Compound, System, Functional, Remark, net per-cycle Mo growth at 100 °C [atoms/nm²], net per-cycle Mo growth at 200 °C [atoms/nm²], net per-cycle Mo growth at 300 °C [atoms/nm²], net per-cycle Mo growth at 400 °C [atoms/nm²]
"AB-type thermal ALD of Mo on the Mo(110) surface (A = MoO2(acac)2, B = H2O2)", "doses: 10 Pa for 2 s then 100 Pa for 10 s, with 5 s purges, acac: acetylacetonate", a mean-field microkinetic model on optB88-vdW//rev-vdW-DF2 (worse than guessing on published processes), "this model missed its lab check; the model has no sink for the precursor's carbon, so any that stays limits growth; saturation is unsure, as dense layers rebuild the surface; no growth of Mo, with solid MoO2 favoured; that may be false, as this functional puts deposition too far uphill", 0.00, 0.00, 0.00, 0.00